Simulation summary

formula, space group, case, method, remark, result, experiment
YB4, "P4/mbm, no. 127", "Lu_{Y} defect, 1 out of 8", PBEsol, -, substitution energy E_sub 0.37 eV, -
Sr6PdNi, P-31c, "neutral Sr vacancy, 32-atom cell", PBEsol, -, mean outward NN displacement Δr around the defect 0.026 Å; displacement d_max of the most displaced host atom 0.210 Å, -
ZnZr2N, "P63/mmc, no. 194", -, r2SCAN+SOC, -, density of states N(E) averaged over approximately EF ± 0.4 eV 0.442 states/eV per atom, -
Hg3Cd3MgS7, "P1, no. 1", "Cu_{Cd} defect (site 1 of 3), 1 out of 6", PBEsol, "doubtful: the moment doesn't fit the electron count, so bands are partly filled on this k-mesh", net spin magnetisation per cell 0.533 Bohr magnetons; largest local spin magnetic moment μ_spin 0.156 Bohr magnetons, -
Ru3Ta, "P63/mmc, no. 194", "(0001)-oriented surface, t_film = 6.5 Å", HSE06, -, work function 4.51 eV, -
V2MgSr2O8, "R-3m, no. 166", -, PBEsol, -, average volume per atom 13.2 Å³ per atom, -
SnIrLa, "P-62m, no. 189", "(10-10)-oriented surface, t_film = 6.4 Å", r2SCAN+SOC, -, density of states N(E) averaged over approximately EF ± 0.2 eV 0.703 states/eV per atom, -
GaInNb4B2, "P-6m2, no. 187", "Cd_{In} defect, 1 out of 4", optB88-vdW, doubtful: it includes the strain energy of another functional's geometry, substitution energy E_sub 0.60 eV, -
CuAgLa2, "P4/mmm, no. 123", "(1 1 0)-oriented surface, t_film = 7.9 Å", HSE06, -, work function 2.94 eV, -
Mg2MnI6, P-31m, -, r2SCAN+rVV10, -, Voigt–Reuss–Hill shear modulus 10.70 GPa; E_Hill 26.94 GPa; elastic stiffness c11 51.24 GPa; elastic stiffness c12 15.32 GPa; elastic stiffness c13 6.80 GPa; elastic stiffness c33 22.81 GPa, -
Sr2Sb2Te, -, "(101) slab, around 12 Å in thickness, indices relative to the ordered structure's axes, outermost Sb exchanged for Nb", vdW-DF3-opt1, -, work function 3.01 eV, -
PtRh4Ti5, "P4/mmm, no. 123", "(1 0 1)-oriented surface, t_film = 11.4 Å", HISS, -, density of states N(E) averaged over approximately EF ± 0.2 eV 0.357 states/eV per atom, -
TaCsP2O8, "C2/m, no. 12", -, PBEsol, -, ΔEf -2.58 eV atom⁻¹, -
Mg6Te5Se, "C2/m, no. 12", -, r²SCAN, doubtful, hole conductivity effective mass (directional harmonic mean) 0.352 m₀, -
Pb2MgSSe2, "P3m1, no. 156", -, PET-OMat-S (machine-learned potential), -, ΔEf -0.76 eV atom⁻¹, -
PdMnTe2, "R3m, no. 160", "free-standing 2D crystal, 2L", r2SCAN+rVV10, -, mean distance to the closest neighbouring atom 2.675 Å; vertical distance between the top and bottom atoms 10.91 Å; average interlayer spacing 6.959 Å, -
Ag8As, I4/mmm, "Pt substituting for Ag (next to 11 Ag and 1 As), 1 in 24", PBEsol, -, density of states N(E) averaged over approximately EF ± 0.4 eV 0.304 states/eV per atom, -
monoclinic Nb6C5, -, "Ta_{Nb} defect (site 1 of 2), 1 out of 18", PET-MAD-S 1.6 (machine-learned potential), -, substitution energy E_sub -0.09 eV, -
Bi2HgSn2, "P-1, no. 2", -, r2SCAN-L, doubtful: it includes the strain energy of another functional's geometry, ΔEf 0.15 eV atom⁻¹, -
Al6P2As3Sb, "P3m1, no. 156", "P_{Sb}⁰ defect, 48-atom cell, μi = μi(pure element)", AM05, doubtful: it includes the strain energy of another functional's geometry, defect formation energy -1.21 eV, -
CsK2Sb, Fm-3m, -, LDA, -, calculated band-gap energy 0.73 eV, band gap 1.0 eV
TiNbWAl, P4mm, -, r2SCAN+D3(BJ)-ATM, -, average volume per atom 16.3 Å³ per atom, -
MnNbTaB4, "Imm2, no. 44", "Ti_{Ta} defect, 1 out of 5", PBEsol, -, "lattice parameter a 3.050 Å; b-axis lattice constant 3.197 Å; c 13.55 Å; doped-site bond distance d_avg, averaged over the 7 nearest neighbours 2.314 Å; lattice volume change on a per-atom basis -0.558 %", -
AlCoRuTi, "F-43m, no. 216", "(1 1 0)-oriented surface, t_film = 6.3 Å", PBEsol, -, density of states N(E) averaged over approximately EF ± 0.2 eV 0.780 states/eV per atom, -
AlCo8, "I4/mmm, no. 139", "(1 0 1)-oriented surface, t_film = 9.4 Å", BLYP, -, calculated band-gap energy 0.00 eV, -
SrS3, -, "(100) film, about 13 Å thick", BEEF-vdW, -, EA 4.21 eV, -
InGeI3, "Cmcm, no. 63", "(1 1 0)-oriented surface, t_film = 16.5 Å", HSE06, -, VBM depth below vacuum 6.03 eV, -
MnNiSn, F-43m, "(110) surface, 8.2 Å film", LDA, -, net magnetization 1.37 μB/atom, -
GaInNSb, "Pmn21, no. 31", "O_{N} defect, 1 out of 8", HSE06, -, density of states N(E) averaged over approximately EF ± 0.4 eV 0.158 states/eV per atom, -
Cu7Pd3, "P-1, no. 2", -, r²SCAN, -, lattice parameter a 3.736 Å; b-axis lattice constant 5.193 Å; c 6.906 Å, -
KFrCl2, "R-3m, no. 166", "Na_{K} defect, 1 out of 7", PBEsol, -, substitution energy E_sub 0.55 eV, -
LaPdSi, P63/mmc, "(11-20) surface, 6.3 Å film", r²SCAN, -, mean distance to the closest neighbouring atom 2.641 Å; film thickness measured between the outermost atomic centers 4.245 Å; closest atom–atom distance 2.378 Å, -